DFT results

ZrO2(-111) (monoclinic, hydroxylated, bridging OH at 4.5 nm⁻²), surface Zr atom (bonded to 6 O; 1.3 Å below the adsorbate-free surface's top heavy atom) beside the adsorbed product of the step O-H* + (O)2Zr(C5H5)(NMe2)* → (O)3Zr(C5H5)* + HNMe2 (earlier: ZrCp(NMe2)3 binds at O-H and loses NMe2 as HNMe2, then the grafted group loses NMe2 as HNMe2 to another O-H), adsorbate coverage of 0.75 per nm² | HSE06 ΔSCF on r2SCAN+rVV10 geometries (remark: its lab check passed, but had no case like this; its calibration, in a metal, may not carry over; the product may have lower forms; less sure for a transition metal in a compound) | BE(Zr 3d5/2) relative to E_vac of the surface prior to adsorption (single-line experimental calibration): 186.05 eV